Q: What does ωB97M-V/C-PCM//B3LYP-D4 give for aqueous-phase Ge–Si bond scission by HF + H₃O⁺ in the SiGe model cluster Ge(SiH₃)₂(OH)-SiH₃ (3 further explicit waters, etchant at 1 mol/L, its parts already together, an alternative to the lowest path found, dissociative path) (remark: this method missed its lab check; rough, as a constrained structure stands in for a saddle; ωB97M-V's barriers for Ge and SiGe are far above those from measured etch rates)?
A: The maximum Gibbs energy rise from the reactants or any minimum to a later transition state at 25 °C is 176.8 kJ/mol.

Q: What does PBE0-D3(BJ)/SMD//B3LYP-D4 give for the Si–N bond-breaking reaction between H₃PO₄ and SiF₃-NHSi(OH)₃ (silicon nitride in the cluster approximation) under aqueous conditions (3 further explicit waters, etchant at 1 mol/L, an alternative to the lowest path found, associative path) (remark: this method missed its lab check; rough, as a constrained structure stands in for a saddle; the vibrations don't confirm a saddle; ωB97M-V's Si-N barriers are far below those from measured etch rates)?
A: The maximum Gibbs energy rise from the reactants or any minimum to a later transition state at 25 °C is 35.5 kJ/mol.

Q: What does ωB97M-V/C-PCM//B3LYP-D4 give for cleavage of the Ge-Ge linkage in Ge(OGeH₃)₂(GeH₃)-GeH₃, a cluster model of Ge beneath its native oxide, by aqueous HF₂⁻ (3 further explicit waters, etchant at 1 mol/L, direct path with no adduct) (remark: this method missed its lab check; ωB97M-V's barriers for Ge and SiGe are far above those from measured etch rates)?
A: The maximum Gibbs energy rise from the reactants or any minimum to a later transition state at 25 °C is 114.9 kJ/mol and the log10 of the Eyring rate constant per bond (s⁻¹) at 25 °C and 1 M etchant is -7.3.

Q: What does LC-ωPBE-D3(BJ)/SMD//B3LYP-D4 give for aqueous Si-O scission with OH⁻ as the etching species (SiF₃-OSiH₃ cluster for SiO₂) (2 further explicit waters, etchant at 1 mol/L, an alternative to the lowest path found, associative path) (remark: this method missed its lab check; rough, as a constrained structure stands in for a saddle)?
A: The maximum Gibbs energy rise from the reactants or any minimum to a later transition state at 25 °C is 81.1 kJ/mol.

Task: estimate the DLPNO-CCSD(T)/CBS//B3LYP-D4 plus ωB97M-V/SMD solvation result for the aqueous cleavage of the Si-O bond of SiF3-OSiH3 (a cluster model of SiO2) by H3PO4 (1 further explicit water, etchant at 1 mol/L, associative path) (remark: this method missed its lab check).
Answer: maximum Gibbs energy rise from the reactants or any minimum to a later transition state at 25 °C 70.7 kJ/mol and log10 of the Eyring rate constant per bond (s⁻¹) at 25 °C and 1 M etchant 0.4

Task: estimate the ωB97M-V/C-PCM//B3LYP-D4 result for the aqueous cleavage of the Sn-O bond of SnF3-OSi(OH)3 (a cluster model of a silicate of Sn) by OH⁻ (3 further explicit waters, etchant at 1 mol/L, hydrolysis) (remark: this method missed its lab check; the metal has fewer neighbors than in many solids, so may react far more easily than its film; the metal may hold too few waters; ωB97M-V's barriers on metals are below measured ones; forms with a further bridge, which can be much lower, were left out).
Answer: maximum Gibbs energy rise from the reactants or any minimum to a later transition state at 25 °C 51.5 kJ/mol and log10 of the Eyring rate constant per bond (s⁻¹) at 25 °C and 1 M etchant 3.8

Task: estimate the ωB97M-V/C-PCM//B3LYP-D4 result for the aqueous cleavage of the Si-Si bond of Si(SiH3)(OH)2-SiH3 (a cluster model of silicon) by HF2⁻ (4 further explicit waters, etchant at 1 mol/L, associative path) (remark: this method missed its lab check).
Answer: maximum Gibbs energy rise from the reactants or any minimum to a later transition state at 25 °C 42.7 kJ/mol and log10 of the Eyring rate constant per bond (s⁻¹) at 25 °C and 1 M etchant 5.3

Q: What does LC-ωPBE-D3(BJ)/SMD//B3LYP-D4 give for attack of H₂O₂ on the oxidized niobium nitride surface model NbO(OH)₂-NHNbO(OH)₂ in water that cleaves Nb–N and leaves O–O intact (3 further explicit waters, etchant at 1 mol/L, a path on which the metal first binds the new group) (remark: this method missed its lab check; the metal has fewer neighbors than in many solids, so may react far more easily than its film; the metal may hold too few waters; ωB97M-V's barriers on metals are below measured ones; forms with a further bridge, which can be much lower, were left out)?
A: The maximum Gibbs energy rise from the reactants or any minimum to a later transition state at 25 °C is 9.9 kJ/mol and the log10 of the Eyring rate constant per bond (s⁻¹) at 25 °C and 1 M etchant is 11.1.

Q: What does r2SCAN-D4/SMD//B3LYP-D4 give for the wet-etch step in which aqueous F⁻ breaks the Ge-O bond of the SiGe cluster model Ge(SiH₃)₃-OH (3 further explicit waters, etchant at 1 mol/L, associative path) (remark: this method missed its lab check; rough, as its top isn't a saddle)?
A: The maximum Gibbs energy rise from the reactants or any minimum to a later transition state at 25 °C is 74.7 kJ/mol and the log10 of the Eyring rate constant per bond (s⁻¹) at 25 °C and 1 M etchant is -0.3.

Task: estimate the ωB97M-V/SMD//B3LYP-D4 result for the aqueous cleavage of the Ge-Ge bond of Ge(OH)2-Ge on an edge of a ten-atom cage cut from germanium and capped with H, as on a (100) face (a cluster model of germanium) by HF2⁻ (3 further explicit waters, etchant at 1 mol/L, an alternative to the lowest path found, direct path with no adduct) (remark: this method missed its lab check; ωB97M-V's barriers for Ge and SiGe are far above those from measured etch rates).
Answer: maximum Gibbs energy rise from the reactants or any minimum to a later transition state at 25 °C 115.1 kJ/mol

Q: What does PBE0-D3(BJ)/SMD//B3LYP-D4 give for aqueous-phase B–N bond cleavage of B(NH₂)₂–NHB(NH₂)₂ by the HF₂⁻ anion (cluster model of boron nitride) (3 further explicit waters, etchant at 1 mol/L, associative path) (remark: this method missed its lab check)?
A: The maximum Gibbs energy rise from the reactants or any minimum to a later transition state at 25 °C is 64.3 kJ/mol and the log10 of the Eyring rate constant per bond (s⁻¹) at 25 °C and 1 M etchant is 1.5.

Task: estimate the r2SCAN-D4/SMD//B3LYP-D4 result for the SiH₂(SiH₃)-H + H₂O₂ + F⁻ reaction in water oxidizing the Si-H bond (silicon cluster model) (3 further explicit waters, etchant at 1 mol/L, its parts already together, an alternative to the lowest path found, multistep oxidation) (remark: this method missed its lab check).
Answer: maximum Gibbs energy rise from the reactants or any minimum to a later transition state at 25 °C 81.1 kJ/mol

Task: estimate the ωB97M-V/SMD//B3LYP-D4 result for Al-O bond breaking by H₃PO₄(aq) in Al₂O₃ modeled as an Al(OH)F(H₂O)-OAl(OH)₂(H₂O) cluster (3 further explicit waters, etchant at 1 mol/L, a path on which the metal first binds the new group) (remark: this method missed its lab check; the metal has fewer neighbors than in many solids, so may react far more easily than its film; the metal may hold too few waters; ωB97M-V's barriers on metals are below measured ones; forms with a further bridge, which can be much lower, were left out).
Answer: maximum Gibbs energy rise from the reactants or any minimum to a later transition state at 25 °C 61.0 kJ/mol and log10 of the Eyring rate constant per bond (s⁻¹) at 25 °C and 1 M etchant 2.1

Task: estimate the ωB97M-V/C-PCM//B3LYP-D4 result for Ge-Ge bond oxidation by HO₂⁻ in water (Ge cluster model GeHF₂-GeH₃) (3 further explicit waters, etchant at 1 mol/L, an alternative to the lowest path found, multistep oxidation) (remark: this method missed its lab check; rough, as a constrained structure stands in for a saddle; ωB97M-V's barriers for Ge and SiGe are far above those from measured etch rates).
Answer: maximum Gibbs energy rise from the reactants or any minimum to a later transition state at 25 °C 108.9 kJ/mol

Task: estimate the LC-ωPBE-D3(BJ)/SMD//B3LYP-D4 result for H₃O⁺-mediated Ge–Si bond hydrolysis in Ge(OH)₃–SiH₃ (SiGe cluster model) in aqueous solution (3 further explicit waters, etchant at 1 mol/L, dissociative path) (remark: this method missed its lab check; probably too high, as the hydronium must stay beside the bond; ωB97M-V's barriers for Ge and SiGe are far above those from measured etch rates).
Answer: maximum Gibbs energy rise from the reactants or any minimum to a later transition state at 25 °C 237.6 kJ/mol and log10 of the Eyring rate constant per bond (s⁻¹) at 25 °C and 1 M etchant -28.8

Task: estimate the PBE0-D3(BJ)/SMD//B3LYP-D4 result for the aqueous cleavage of the Si-O bond of SiF3-OSiF3 (a cluster model of SiO2) by HF2⁻ (3 further explicit waters, etchant at 1 mol/L, associative path) (remark: this method missed its lab check; rough, as its top isn't a saddle).
Answer: maximum Gibbs energy rise from the reactants or any minimum to a later transition state at 25 °C 30.2 kJ/mol and log10 of the Eyring rate constant per bond (s⁻¹) at 25 °C and 1 M etchant 7.5

Q: What does ωB97M-V/C-PCM//B3LYP-D4 give for the Si–N bond-breaking reaction of Si(NHSiH₃)(NH₂)₂-NHSiH₃ (a cluster representing silicon nitride) with HF and HCl in water (3 further explicit waters, etchant at 1 mol/L, its parts already together, an alternative to the lowest path found, associative path) (remark: this method missed its lab check; ωB97M-V's Si-N barriers are far below those from measured etch rates)?
A: The maximum Gibbs energy rise from the reactants or any minimum to a later transition state at 25 °C is 40.8 kJ/mol.

Q: What does ωB97M-V/SMD//B3LYP-D4 give for the aqueous cleavage of the Cd-Te bond of Cd(OH)(H2O)2-TeH (a cluster model of CdTe) by HF (3 further explicit waters, etchant at 1 mol/L, a path on which the metal first binds the new group) (remark: this method missed its lab check; the metal has fewer neighbors than in many solids, so may react far more easily than its film; the metal may hold too few waters; ωB97M-V's barriers on metals are below measured ones)?
A: The maximum Gibbs energy rise from the reactants or any minimum to a later transition state at 25 °C is 65.6 kJ/mol and the log10 of the Eyring rate constant per bond (s⁻¹) at 25 °C and 1 M etchant is 1.3.

Q: What does r2SCAN-D4/SMD//B3LYP-D4 give for the aqueous cleavage of the Si-O bond of SiF3-OGa(OH)2(H2O) (a cluster model of a silicate of Ga) by OH⁻ (3 further explicit waters, etchant at 1 mol/L, associative path) (remark: this method missed its lab check; the vibrations don't confirm a saddle; the metal has fewer neighbors than in many solids, so may react far more easily than its film; the metal may hold too few waters; forms with a further bridge, which can be much lower, were left out)?
A: The maximum Gibbs energy rise from the reactants or any minimum to a later transition state at 25 °C is 31.7 kJ/mol and the log10 of the Eyring rate constant per bond (s⁻¹) at 25 °C and 1 M etchant is 7.2.

Q: What does ωB97M-V/C-PCM//B3LYP-D4 give for the aqueous cleavage of the Ge-Si bond of GeH2(OH)-SiH3 (a cluster model of SiGe) by HF2⁻ with NH4⁺ (3 further explicit waters, etchant at 1 mol/L, its parts already together, direct path with no adduct) (remark: this method missed its lab check; ωB97M-V's barriers for Ge and SiGe are far above those from measured etch rates)?
A: The maximum Gibbs energy rise from the reactants or any minimum to a later transition state at 25 °C is 153.3 kJ/mol and the log10 of the reaction rate per bond in 1/s from the Eyring equation at 25 °C with the preassociated etchant complex at 1 M is -14.1.

Task: estimate the r2SCAN-D4/SMD//B3LYP-D4 result for Si-N bond breaking by H₃PO₄(aq) in SiCN modeled as a SiF₃-NHCH₃ cluster (3 further explicit waters, etchant at 1 mol/L, associative path) (remark: this method missed its lab check; ωB97M-V's Si-N barriers are far below those from measured etch rates).
Answer: maximum Gibbs energy rise from the reactants or any minimum to a later transition state at 25 °C 64.0 kJ/mol and log10 of the Eyring rate constant per bond (s⁻¹) at 25 °C and 1 M etchant 1.6

Task: estimate the DLPNO-CCSD(T)/CBS//B3LYP-D4 plus ωB97M-V/SMD solvation result for the aqueous cleavage of the Ge-N bond of GeF3-NH2 (a cluster model of the oxidised surface of a nitride of Ge) by acid hydrolysis with H3O⁺ (3 further explicit waters, etchant at 1 mol/L, associative path) (remark: this method missed its lab check).
Answer: maximum Gibbs energy rise from the reactants or any minimum to a later transition state at 25 °C 99.6 kJ/mol and log10 of the Eyring rate constant per bond (s⁻¹) at 25 °C and 1 M etchant -4.7

Q: What does r2SCAN-D4/SMD//B3LYP-D4 give for the aqueous cleavage of the Sn-O bond of SnF3-OSn(OH)3 (a cluster model of SnO2) by HF2⁻ (3 further explicit waters, etchant at 1 mol/L, an alternative to the lowest path found, a path on which the metal first binds the new group) (remark: this method missed its lab check; the metal has fewer neighbors than in many solids, so may react far more easily than its film; the metal may hold too few waters; ωB97M-V's barriers on metals are below measured ones; forms with a further bridge, which can be much lower, were left out)?
A: The maximum Gibbs energy rise from the reactants or any minimum to a later transition state at 25 °C is 80.2 kJ/mol.

Q: What does PBE0-D3(BJ)/SMD//B3LYP-D4 give for the Sc-N bond cleavage of ScCl₂(H₂O)-NHSc(OH)₂(H₂O) by aqueous H₂O₂ on a path conserving the O-O bond of H₂O₂, with ScCl₂(H₂O)-NHSc(OH)₂(H₂O) a cluster model of ScN (3 further explicit waters, etchant at 1 mol/L, an alternative to the lowest path found, a path on which the metal first binds the new group) (remark: this method missed its lab check; the metal has fewer neighbors than in many solids, so may react far more easily than its film; the metal may hold too few waters; ωB97M-V's barriers on metals are below measured ones; forms with a further bridge, which can be much lower, were left out)?
A: The maximum Gibbs energy rise from the reactants or any minimum to a later transition state at 25 °C is 52.3 kJ/mol.

Q: What does ωB97M-V/C-PCM//B3LYP-D4 give for the Si–N bond-breaking reaction between HF and SiF₃-N(SiH₃)₂ (silicon nitride in the cluster approximation) under aqueous conditions (2 further explicit waters, etchant at 1 mol/L, associative path) (remark: this method missed its lab check; ωB97M-V's Si-N barriers are far below those from measured etch rates)?
A: The maximum Gibbs energy rise from the reactants or any minimum to a later transition state at 25 °C is 42.7 kJ/mol and the log10 of the Eyring rate constant per bond (s⁻¹) at 25 °C and 1 M etchant is 5.3.

Q: What does r2SCAN-D4/SMD//B3LYP-D4 give for NH₃-mediated hydrolytic cleavage of the Si–Si bond of the silicon model cluster SiF₃-SiH₃ in water (3 further explicit waters, etchant at 1 mol/L, associative path) (remark: this method missed its lab check)?
A: The maximum Gibbs energy rise from the reactants or any minimum to a later transition state at 25 °C is 71.9 kJ/mol and the log10 of the Eyring rate constant per bond (s⁻¹) at 25 °C and 1 M etchant is 0.2.

Q: What does LC-ωPBE-D3(BJ)/SMD//B3LYP-D4 give for Al–P oxidation by Br₂(aq) in AlP modeled as the Al(OH)₂(H₂O)-PH₂ cluster (3 further explicit waters, etchant at 1 mol/L, multistep oxidation) (remark: this method missed its lab check; rough, as its top isn't a saddle; the metal has fewer neighbors than in many solids, so may react far more easily than its film; the metal may hold too few waters; ωB97M-V's barriers on metals are below measured ones)?
A: The maximum Gibbs energy rise from the reactants or any minimum to a later transition state at 25 °C is 1.7 kJ/mol and the log10 of the Eyring rate constant per bond (s⁻¹) at 25 °C and 1 M etchant is 12.5.

Task: estimate the LC-ωPBE-D3(BJ)/SMD//B3LYP-D4 result for Si-Cl bond cleavage in Si(SiH₃)₃-Cl (cluster model of halogen-etched Si) by aqueous OH⁻ (3 further explicit waters, etchant at 1 mol/L, direct path with no adduct) (remark: this method missed its lab check).
Answer: maximum Gibbs energy rise from the reactants or any minimum to a later transition state at 25 °C 39.1 kJ/mol and log10 of the Eyring rate constant per bond (s⁻¹) at 25 °C and 1 M etchant 5.9

Task: estimate the LC-ωPBE-D3(BJ)/SMD//B3LYP-D4 result for the aqueous cleavage of the Si-Si bond of SiF-Si across the dimer of a nine-atom cage cut from Si(100) and capped with H (a cluster model of silicon) by water (3 further explicit waters, in pure water, associative path) (remark: this method missed its lab check).
Answer: maximum Gibbs energy rise from the reactants or any minimum to a later transition state at 25 °C 82.4 kJ/mol and per-bond log10 TST rate (rate in s⁻¹) in water alone at T = 25 °C -1.6

Q: What does PBE0-D3(BJ)/SMD//B3LYP-D4 give for the aqueous cleavage of the Si-C bond of Si(OH)2-CH2 in the ring Si(OH)2CH2(SiH2CH2) (a cluster model of SiC or SiCO) by water (3 further explicit waters, in pure water, an alternative to the lowest path found, associative path) (remark: this method missed its lab check)?
A: The maximum Gibbs energy rise from the reactants or any minimum to a later transition state at 25 °C is 122.9 kJ/mol.

Q: What does r2SCAN-D4/SMD//B3LYP-D4 give for Si-Si bond cleavage in SiH(SiH₃)₂-SiH₃ (a cluster model of silicon) by OH⁻ in aqueous solution (2 further explicit waters, etchant at 1 mol/L, associative path) (remark: this method missed its lab check)?
A: The maximum Gibbs energy rise from the reactants or any minimum to a later transition state at 25 °C is 52.2 kJ/mol and the log10 of the Eyring rate constant per bond (s⁻¹) at 25 °C and 1 M etchant is 3.6.

Task: estimate the LC-ωPBE-D3(BJ)/SMD//B3LYP-D4 result for aqueous In-O scission with HF₂⁻ as the etching species (In(OH)₂(H₂O)-OIn(OH)₂(H₂O) cluster for In₂O₃) (3 further explicit waters, etchant at 1 mol/L, a path on which the metal first binds the new group) (remark: this method missed its lab check; the metal has fewer neighbors than in many solids, so may react far more easily than its film; the metal may hold too few waters; ωB97M-V's barriers on metals are below measured ones; forms with a further bridge, which can be much lower, were left out).
Answer: maximum Gibbs energy rise from the reactants or any minimum to a later transition state at 25 °C 35.4 kJ/mol and log10 of the Eyring rate constant per bond (s⁻¹) at 25 °C and 1 M etchant 6.6